compound & case & functional & remark & adsorption energy E_ads (negative = exothermic) [eV] \\
\hline
NO adsorbed on amorphous HfO2 with 6.7 F per nm² & coverage 0.84 per nm², intact & HSE06-D3//r2SCAN+rVV10 & not checked against measurements; one small patch, and a learned potential made the glass; the surface is metastable, as it has a lower form & -0.45 \\